Compound	Case	Theory	Remark	Transition level above valence band (+1/0) [eV]	Pressure coefficient of the transition level's height above the valence band (+1/0) [meV/GPa]	Pressure coefficient of the transition level's depth below the conduction band (+1/0) [meV/GPa]
monoclinic HfO2	W–Al complex (W_Hf–Al_Hf), most stable geometry for each charge state	DD-r²SCAN	its two charges lie on unlike sites or axes; not checked against measurements	3.56	6	2